First-principles data

AlOs [Pm-3m], suspended (111)-oriented film, 1.12 nm in thickness,, 13 atomic layers, both faces Al-terminated, 300 K, current along [1-21] / r²SCAN (remark: not checked against measurements) / width-normalised ballistic conductance for a chemical potential shift of -0.2 eV: 11.8 G₀/nm / width-normalised ballistic conductance for a chemical potential shift of -0.1 eV: 12.3 G₀/nm / width-normalised ballistic conductance for a chemical potential shift of +0.1 eV: 10.0 G₀/nm / width-normalised ballistic conductance for a chemical potential shift of +0.2 eV: 9.90 G₀/nm
palladium monosilicide [Pnma], suspended (010)-oriented film, 0.86 nm in thickness,, 5 atomic layers, 300 K, current along [001] / PBEsol on rescaled r2SCAN geometries (remark: not checked against measurements) / width-normalised ballistic conductance for a chemical potential shift of -0.2 eV: 3.93 G₀/nm / width-normalised ballistic conductance for a chemical potential shift of -0.1 eV: 3.93 G₀/nm / width-normalised ballistic conductance for a chemical potential shift of +0.1 eV: 4.12 G₀/nm / width-normalised ballistic conductance for a chemical potential shift of +0.2 eV: 3.76 G₀/nm
niobium disilicide [P6_222], suspended (0001)-oriented film, 1.1 nm in thickness,, 5 atomic layers, 300 K, current along [11-20] / RPBE on rescaled r2SCAN geometries (remark: not checked against measurements) / ballistic Landauer conductance per width: 8.08 G₀/nm / specific ballistic conductance G_b/A: 0.566 ×10¹⁵ S/m² / ballistic conductance per unit area relative to bulk: 1.60 / conductivity normalised by its bulk value at the same constant τ: 1.07
tungsten carbide [P-6m2], suspended (0001)-oriented film, 0.71 nm in thickness,, 5 atomic layers, both faces W-terminated, with 6.8 O atoms/nm² adsorbed in an ordered layer on the top face, 300 K, current along [1-100] / PBEsol on rescaled r2SCAN geometries (remark: not checked against measurements) / width-normalised ballistic conductance for a chemical potential shift of -0.2 eV: 5.09 G₀/nm / width-normalised ballistic conductance for a chemical potential shift of -0.1 eV: 4.79 G₀/nm / width-normalised ballistic conductance for a chemical potential shift of +0.1 eV: 4.57 G₀/nm / width-normalised ballistic conductance for a chemical potential shift of +0.2 eV: 4.46 G₀/nm
Pd2Al3 [P-3m1], free-standing 3 nm thick (10-10) film, 25 atomic layers, both faces Al-terminated, 300 K, current along [1-210] / PBEsol + non-self-consistent spin-orbit coupling on rescaled r2SCAN geometries (remark: not checked against measurements) / width-normalised ballistic conductance for a chemical potential shift of -0.2 eV: 19.7 G₀/nm / width-normalised ballistic conductance for a chemical potential shift of -0.1 eV: 19.2 G₀/nm / width-normalised ballistic conductance for a chemical potential shift of +0.1 eV: 18.7 G₀/nm / width-normalised ballistic conductance for a chemical potential shift of +0.2 eV: 19.9 G₀/nm
molybdenum disilicide [I4/mmm], suspended (110)-oriented film, 2.27 nm in thickness,, 10 atomic layers, 300 K, current along [1-1-1] / r²SCAN (remark: not checked against measurements) / width-normalised ballistic conductance for a chemical potential shift of -0.2 eV: 5.14 G₀/nm / width-normalised ballistic conductance for a chemical potential shift of -0.1 eV: 5.19 G₀/nm / width-normalised ballistic conductance for a chemical potential shift of +0.1 eV: 8.04 G₀/nm / width-normalised ballistic conductance for a chemical potential shift of +0.2 eV: 7.45 G₀/nm
Ta2N [P-3m1], free-standing 0.44 nm thick (10-10) film, 5 atomic layers, both faces Ta-terminated and cut 0.89 Å above the next Ta layer, 300 K, current along [0001] / RPBE on rescaled r2SCAN geometries (remark: not checked against measurements) / ballistic Landauer conductance per width: 5.42 G₀/nm / specific ballistic conductance G_b/A: 0.938 ×10¹⁵ S/m² / ballistic conductance per unit area relative to bulk: 1.05 / conductivity normalised by its bulk value at the same constant τ: 0.396
tantalum disilicide [P6_222], suspended (10-11)-oriented film, 0.43 nm in thickness,, 11 atomic layers, both faces Si-terminated and cut 0.67 Å above the next Si layer, 300 K, current along [11-2-3] / PBEsol on rescaled r2SCAN geometries (remark: not checked against measurements; functionals differ widely on its moments) / ballistic Landauer conductance per width: 2.41 G₀/nm / specific ballistic conductance G_b/A: 0.437 ×10¹⁵ S/m² / ballistic conductance per unit area relative to bulk: 1.15 / conductivity normalised by its bulk value at the same constant τ: 0.415 / majority-spin fraction of the ballistic conductance: 49 %
TiSi2 [Fddd], free-standing 2.98 nm thick (001) film, with a the shortest axis and c the longest, 14 atomic layers, with 5.1 F atoms/nm² adsorbed in an ordered layer on the top face, 300 K, current along [100] / RPBE on rescaled r2SCAN geometries (remark: not checked against measurements) / width-normalised ballistic conductance for a chemical potential shift of -0.2 eV: 23.7 G₀/nm / width-normalised ballistic conductance for a chemical potential shift of -0.1 eV: 22.3 G₀/nm / width-normalised ballistic conductance for a chemical potential shift of +0.1 eV: 19.4 G₀/nm / width-normalised ballistic conductance for a chemical potential shift of +0.2 eV: 18.9 G₀/nm
Al3Pt2 [P-3m1], suspended (10-10)-oriented film, 2.99 nm in thickness,, 25 atomic layers, both faces Al-terminated, 300 K, current along [0001] / PBEsol + non-self-consistent spin-orbit coupling on rescaled r2SCAN geometries (remark: not checked against measurements) / width-normalised ballistic conductance for a chemical potential shift of -0.2 eV: 11.8 G₀/nm / width-normalised ballistic conductance for a chemical potential shift of -0.1 eV: 10.7 G₀/nm / width-normalised ballistic conductance for a chemical potential shift of +0.1 eV: 8.98 G₀/nm / width-normalised ballistic conductance for a chemical potential shift of +0.2 eV: 8.49 G₀/nm
Pt2Si [I4/mmm], free-standing 0.61 nm thick (112) film, 3 atomic layers, 300 K, current along [11-1] / PBEsol + non-self-consistent spin-orbit coupling on rescaled r2SCAN geometries (remark: not checked against measurements) / width-normalised ballistic conductance for a chemical potential shift of -0.2 eV: 4.84 G₀/nm / width-normalised ballistic conductance for a chemical potential shift of -0.1 eV: 4.80 G₀/nm / width-normalised ballistic conductance for a chemical potential shift of +0.1 eV: 5.96 G₀/nm / width-normalised ballistic conductance for a chemical potential shift of +0.2 eV: 6.60 G₀/nm
platinum [Fm-3m], suspended (111)-oriented film, 0.68 nm in thickness,, 3 atomic layers, with 7.5 H atoms/nm² adsorbed in an ordered layer on the top face, 300 K, current along [1-21] / r2SCAN on rescaled PBEsol geometries (remark: not checked against measurements) / ballistic Landauer conductance per width: 13.2 G₀/nm / specific ballistic conductance G_b/A: 1.49 ×10¹⁵ S/m² / ballistic conductance per unit area relative to bulk: 0.724 / conductivity normalised by its bulk value at the same constant τ: 0.651 / ballistic conductance ratio G/G_clean (same crystallographic direction): 0.872
tantalum monocarbide [Fm-3m], suspended (111)-oriented film, 1.16 nm in thickness,, 9 atomic layers, both faces Ta-terminated, 300 K, current along [10-1] / RPBE on rescaled r2SCAN geometries (remark: not checked against measurements) / width-normalised ballistic conductance for a chemical potential shift of -0.2 eV: 7.47 G₀/nm / width-normalised ballistic conductance for a chemical potential shift of -0.1 eV: 5.64 G₀/nm / width-normalised ballistic conductance for a chemical potential shift of +0.1 eV: 8.24 G₀/nm / width-normalised ballistic conductance for a chemical potential shift of +0.2 eV: 9.42 G₀/nm
platinum dialuminide [Fm-3m], suspended (110)-oriented film, 0.63 nm in thickness,, 3 atomic layers, 300 K, current along [001] / PBEsol + non-self-consistent spin-orbit coupling on rescaled r2SCAN geometries (remark: not checked against measurements) / ballistic Landauer conductance per width: 5.15 G₀/nm / specific ballistic conductance G_b/A: 0.638 ×10¹⁵ S/m² / ballistic conductance per unit area relative to bulk: 0.733 / conductivity normalised by its bulk value at the same constant τ: 0.395
osmium monosilicide [Pm-3m], suspended (111)-oriented film, 1.78 nm in thickness,, 21 atomic layers, both faces Si-terminated, 300 K, current along [10-1] / PBEsol + non-self-consistent spin-orbit coupling on rescaled r2SCAN geometries (remark: not checked against measurements) / width-normalised ballistic conductance for a chemical potential shift of -0.2 eV: 11.4 G₀/nm / width-normalised ballistic conductance for a chemical potential shift of -0.1 eV: 10.3 G₀/nm / width-normalised ballistic conductance for a chemical potential shift of +0.1 eV: 6.84 G₀/nm / width-normalised ballistic conductance for a chemical potential shift of +0.2 eV: 7.13 G₀/nm
elemental silver [Fm-3m], suspended (111)-oriented film, 0.71 nm in thickness,, 3 atomic layers, with 6.9 F atoms/nm² adsorbed in an ordered layer on the top face, 300 K, current along [10-1] / RPBE on rescaled r2SCAN geometries (remark: not checked against measurements) / ballistic Landauer conductance per width: 5.28 G₀/nm / specific ballistic conductance G_b/A: 0.561 ×10¹⁵ S/m² / ballistic conductance per unit area relative to bulk: 0.648 / conductivity normalised by its bulk value at the same constant τ: 0.489 / ballistic conductance ratio G/G_clean (same crystallographic direction): 0.619